Computed values

monoclinic CdSrBaB₂O₆ [Cm, monoclinic] by WC (remark: doubtful: it includes the strain energy of another functional's geometry) => mixing energy relative to Ba₂CdB₂O₆ and Sr₂CdB₂O₆ in the C2/m structure 8.985 meV atom⁻¹